Within PET-MAD-S 1.6 (machine-learned potential), rhombohedral GaInPSb (R3m) (-1.6% uniaxial strain along [0001]) is found to have a lowest optical phonon frequency at Γ (imaginary shown as negative) of 49.37 cm⁻¹.